Formula & Space group & Case & Functional & Remark & Result \\
\hline
a Ga dangling bond (backed by three N) with added F near the interface of Si3N4 on GaN(1-100) & - & 0.6 Å into the GaN from interface 1 & r2SCAN & one site in one model; shallow levels aren't counted; a lower structure may be missing; the passivant also bonds to other atoms; the carrier is trapped on other atoms nearby & stable charge with the Fermi level at the VBM of GaN 1 e; stable charge with the Fermi level at the CBM of GaN 0.00 e \\
alpha-gallia & R$\bar{3}$c & fluorine interstitial (F$_\text{i}$), charge -1, no free-carrier scattering, 1e20 defects/cm³, 300 K, relaxation-time approximation & r2SCAN + T-matrix and Boltzmann transport & this method missed its lab check on dopants that give free carriers; the defect's scattering is probably a little low & phonon frequency (below which 50% of the heat is carried) 2.5 THz; phonon mean free path (below which 50% of the heat is carried) 69 nm \\
hexagonal zirconium boride (ZrB$_{2}$) & P6/mmm & chromium interstitial (Cr$_\text{i}$) & RPBE on r2SCAN geometries & not checked against measurements; may not be converged with the cell's size; it pushes an atom of B off its site & solution energy (against bulk Cr) 9.03 eV \\
regular O atom (as a self-trapping site) near the interface of amorphous Al2O3 on amorphous InGaZn4O7 & - & 3.0 Å into the amorphous Al2O3 from interface 1, at a site bonded to 2 Al, Fermi level at the VBM of amorphous InGaZn4O7 & HSE06 & one site in one model; not checked against measurements & formation energy from the neutral site as built (charge +1) -0.10 eV; formation energy from the neutral site as built (charge 0) 0.00 eV \\
zinc-blende Si$_{0.5}$Ge$_{0.5}$ & - & sulfur substitutional on silicon (SSi), an ordered alloy, charge +1, spin 1/2, about Td symmetry, nucleus: Ge with 4 Si at 2.39 to 2.40 Å, 3.93 Å from the atom with the most spin, mean of 12 alike & PBEsol on HSE06 geometries & - & net spin on the atom (in its Voronoi cell) 0.002 electrons \\
gallium(III) arsenide (GaAs) & - & hydrogen interstitial paired with a boron substitutional on gallium (H$_\text{i}$–B$_\text{Ga}$), charge 0, spin 1/2, about C3v symmetry, nucleus: As with 1 H at 2.02 Å and 3 Ga at 2.42 to 2.43 Å, with the most spin & r2SCAN on HSE06 geometries & - & quadrupole coupling eQVzz/h of ⁷⁵As 90.9 MHz; net spin on the atom (in its Voronoi cell) 0.512 electrons \\
a single Al adatom on 4H-SiC(0001), with one H on each top Si atom & - & - & rev-vdW-DF2 & the same calculation in r2SCAN+rVV10 missed its lab check on barriers & hopping diffusion barrier in the easiest direction 0.032 eV \\
fluorinated wurtzite ZnO(10$\bar{1}$0) with 11.9 F/nm² & - & ligand transfer F* + CH3COCl → Cl* + CH3COF, which hands Cl to a top Zn atom (originally bonded to 4 F and 1 O), 1.34 nm² cell & r2SCAN+rVV10 & the surface is metastable, as it has a lower form & length of the new Cl-Zn bond in the product 2.29 Å \\
product complex for the gas-phase ligand-exchange reaction MoF$_{5}$ + SiH$_{2}$Cl$_{2}$ → MoHF$_{4}$ + SiHCl$_{2}$F & - & doublet & ωB97X-D3(BJ) & - & entropy at 298 K and 1 bar relative to the separated reactants -160.2 J/(mol K); total Hirshfeld charge on the first reactant's atoms -0.19 e; net spin population on the first reactant's atoms 1.00 \\
adsorbed OH on fluorinated monoclinic-phase ZrO$_{2}$(001) with a bridging F density of 7.5 nm⁻² & - & coverage 0.93 per nm², intact & r2SCAN+rVV10 & not checked against measurements & adsorption energy (negative if bound) -1.26 eV \\
clean (110) face of TiO$_{2}$ in the rutile structure & - & C atom (in C6H18HfN3; bonded to 3 H and N; one of 6 alike) of reacted Hf(NMe2)4 (split into C6H18HfN3 (on O and Ti) and C2H6N (on Ti)), coverage 0.87 per nm² & HSE06 ΔSCF on r2SCAN+rVV10 geometries & its lab check passed, but had no case like this; other products may be lower & core-level C 1s binding energy (from the vacuum level of the adsorbate-free surface, calibrated to one measured line) 291.12 eV \\
aqueous cleavage of the Si-O bond of Si(OH)3-OC(O)CH3 (a cluster model of deposited SiO2) by water (helped by H3PO4) & - & 3 further explicit waters, etchant at 1 mol/L, associative path & PBE0-D3(BJ)/SMD//B3LYP-D4 & this method missed its lab check; no saddle was found, so a constrained structure stands in for it; in ωB97M-V/SMD it lies below a neighboring minimum, so is no barrier from that side & Gibbs energy of the first transition state relative to the separated reactants (Si-O forms, 25 °C) 33.8 kJ/mol \\
Si(110), with one H on each top Si atom & - & etch step H2O2(g) → H2O (near the surface, with no covalent bond to it) + O (on the site's own Si and its neighbour Si), with the surface's Si-Si parted (the first reaction of H2O2 near the Si-Si back bond of (*Si)(*SiH)2SiF), 1.25 nm² cell & r2SCAN+rVV10 & a structure isn't fully relaxed & O-O distance at the transition state (a bond that the reaction breaks) 1.75 Å; lower bound on the transition state's imaginary frequency 500 cm-1 \\
tetragonal Ta$_{4}$N$_{5}$ & I4/m & bound F–vacancy pair, with the vacancy on the N site,, the lowest of the inequivalent N sites, F next to 4 Ta and 12 N & RPBE on rescaled r2SCAN geometries & not checked against measurements; includes the vacancy's move to another kind of site & binding energy of interstitial F to the vacancy (positive if they attract, without zero-point energy) 3.20 eV; binding energy of interstitial F to the vacancy (positive if they attract, with zero-point energy from r2SCAN) 3.23 eV \\
gas-phase ion-pair formation e⁻ + Sc(SiMe3)Cl2 → ScCl2⁻ + SiMe3⁺ + e⁻ & - & - & CCSD(T)//ωB97X-D3(BJ) & not checked against measurements; spin-contaminated & thermochemical threshold energy at 0 K 7.13 eV \\
Si(001)-(2×1):H at −3.0% in-plane strain & - & neutral Al atom on Si's site, 2.22 nm² cell & rev-vdW-DF2//r2SCAN+rVV10 & r2SCAN+rVV10 missed its lab check & segregation energy from the ninth atomic layer to the top atomic layer (negative if favourable) -0.27 eV; segregation energy from the ninth atomic layer to the second atomic layer (negative if favourable) -0.04 eV; segregation energy from the ninth atomic layer to the third atomic layer (between the dimer rows) (negative if favourable) -0.24 eV; segregation energy from the ninth atomic layer to the third atomic layer (under a dimer row) (negative if favourable) 0.14 eV; segregation energy from the ninth atomic layer to the fourth atomic layer (between the dimer rows) (negative if favourable) -0.13 eV; segregation energy from the ninth atomic layer to the fourth atomic layer (under a dimer row) (negative if favourable) 0.18 eV \\
gas-phase protolysis Ru(C2H5)Cp(CO)2 + CH3SH → Ru(CH3S)Cp(CO)2 + C2H6 & - & - & ωB97X-D3(BJ) & - & Ru-S distance (new bond in the first product) 2.37 Å; Ru-S Mayer bond order (new bond in the first product) 0.98; Hirshfeld charge on the Ru in the first product 0.31 e; H-C distance (new bond in the second product) 1.10 Å; H-C Mayer bond order (new bond in the second product) 0.98 \\
amorphous HfO2 between TaN(001) electrodes with 4.8 more O per nm² & - & Hf atom (bonded to 6 O at 1.98 to 2.28 Å; bonded to the added O; 3.0 Å into the amorphous HfO2 from the electrode's outer plane) at interstitial O (1.9 Å into the amorphous HfO2 from the electrode's outer plane) in a stack & LAK ΔSCF on r2SCAN geometries & atoms' shifts narrowly missed their lab check; one small model of the interface; the stack has a lower, rebuilt form; includes a wider rearrangement of the stack; a final state screened by an electron from the metal, up to 1 eV under the poorly screened one; the oxide's binding energies are probably too high & difference of the Hf 4f binding energy from that of gaseous HfF4 (the solid's counted from the Fermi level, and the gas's from the vacuum level) -8.02 eV \\
wurtzite ZnO with In on 8.33% of the cation sites and compensating vacancies on 4.17% of the cation sites & - & stress-free, one quasi-random Zn42In4O48 cell & r2SCAN+rVV10 & - & mean Bader charge of Zn 1.29 e; mean Bader charge of In 1.86 e; mean Bader charge of O -1.28 e \\
Q³ α-cristobalite SiO$_{2}$(101) surface (4.9 SiOH nm⁻²) & - & band of the Hf-O stretch of OH bonded to two Hf (mixed with the skeletal bend at Hf bonded to three Cl and two O; one mode per cell) at the reacting site after the step Hf-O-H* + HfCl4 → Hf-O-HfCl3* + HCl (earlier: HfCl4 binds at O-H and loses Cl as HCl, then H2O replaces the grafted group's Cl with OH, releasing HCl (three times)), 1.6 nm² cell & rev-vdW-DF2 & such values missed their lab check in r2SCAN+rVV10; the product may have lower forms & harmonic wavenumber 515 cm-1 \\
TS for gas-phase protolytic ligand exchange between SnCl$_{4}$ and HN(CH$_{3}$)$_{2}$ forming Sn(N(CH$_{3}$)$_{2}$)Cl$_{3}$ with release of HCl & - & singlet path & ωB97X-D3(BJ) & - & H-Cl distance (forming bond) 1.42 Å; H-Cl Mayer bond order (forming bond) 0.76 \\
amorphous In-Zn-O with In:Zn = 5:1 & - & In atom (with a share of the trapped electrons; neighbours O at 2.09, 2.19, 2.27 and 2.56 Å; nearest metal In at 3.20 Å; 1.71 Å from the defect) at an O vacancy with one H 3.4 Å away (charge -1; as H on metal; the missing O was bonded to 3 In and 1 Zn; the metals nearest to the vacant site are In at 1.7 Å, In at 2.0 Å, In at 2.4 Å, In at 2.5 Å and Zn at 3.7 Å) & LAK on r2SCAN geometries & such values missed their lab check, which had only other elements; a learned potential made the glass; the structure isn't a minimum in HSE06; it may ionize in a larger cell; metals trap two of the electrons, and in HSE06 such forms are almost never as stable as charge +1 & quadrupole coupling C_Q of ¹¹⁵In -277 MHz; field-gradient asymmetry η 0.82 \\
gaseous GaMe2(CH2tBu) & - & name: dimethyl(neopentyl)gallium & G0W0@ωB97X-D3(BJ)//ωB97X-D3(BJ) & not checked against measurements & binding energy of occupied level 8 (counted from the highest, with levels of like energy grouped) 14.0 eV; binding energy of occupied level 9 (counted from the highest, with levels of like energy grouped) 15.3 eV; binding energy of occupied level 10 (counted from the highest, with levels of like energy grouped) 17.7 eV; binding energy of occupied level 11 (counted from the highest, with levels of like energy grouped) 21.4 eV; binding energy of occupied level 12 (counted from the highest, with levels of like energy grouped) 21.9 eV; binding energy of occupied level 13 (counted from the highest, with levels of like energy grouped) 22.2 eV \\
elementary step Co(CH$_{3}$N(CH$_{3}$)CH$_{2}$CHN(CH$_{3}$)CH$_{3}$)(ads) → Co(ads) + CH$_{3}$N(CH$_{3}$)CH$_{2}$CHN(CH$_{3}$)CH$_{3}$(ads) on the mixed Co/Si-terminated CoSi$_{2}$(110) surface & - & - & harmonic transition-state theory on r2SCAN+rVV10//rev-vdW-DF2 & the same calculation in rev-vdW-DF2 missed its lab check on barriers & log10 of the forward rate constant in s⁻¹ (200 °C) 9.0; log10 of the forward rate constant in s⁻¹ (300 °C) 9.7; log10 of the forward rate constant in s⁻¹ (400 °C) 10.2; log10 of the backward rate constant in s⁻¹ (300 °C, per site at unit coverages) 5.0 \\